Simulation summary

r²SCAN+D3(BJ) gives S (P3_221, No. 154) ([0001] axis strained by +1.5%, remaining dimensions unchanged) a strain energy of 2.220 meV per atom and a uniaxial normal stress (compression negative) of 2.125 GPa. r²SCAN gives Ba2ZrS2Te2 (I4/mmm, No. 139) (ε_[001] = +1.5%, uniaxial) a strain energy of 1.408 meV per atom and a uniaxial normal stress (compression negative) of 0.989 GPa.